crystal & system & theory & remark & result \\
\hline
gaseous 1-C4F8 & name: octafluoro-1-butene & binary-encounter-Bethe (BEB) theory on Hartree-Fock orbitals with an ωB97M-V threshold & - & peak total electron-impact ionisation cross-section 12.5 Å² \\
gaseous Ti(NEtMe)4 & name: tetrakis(ethylmethylamido)titanium & binary-encounter-Bethe (BEB) theory on Hartree-Fock orbitals with an ωB97M-V threshold & not checked against measurements; Hartree-Fock's electronic state may differ from DFT's & peak total electron-impact ionisation cross-section 45.3 Å²; position of the maximum in the electron ionisation cross-section 76 eV \\
gaseous Hf(NH2)(NMe2)2 & name: amidobis(dimethylamido)hafnium & binary-encounter-Bethe (BEB) theory on Hartree-Fock orbitals with an ωB97M-V threshold & not checked against measurements; Hartree-Fock's electronic state may differ from DFT's & peak total electron-impact ionisation cross-section 23.1 Å²; position of the maximum in the electron ionisation cross-section 73 eV \\
gaseous OAc & name: the neutral radical of the acetato ligand & binary-encounter-Bethe (BEB) theory on Hartree-Fock orbitals with an ωB97M-V threshold & - & peak total electron-impact ionisation cross-section 6.52 Å² \\